{"compound": "Zn3Pd8", "space_group": "C2/m", "method": "r²SCAN", "density of states within about 0.4 eV of the Fermi level [states/eV per atom]": 0.721}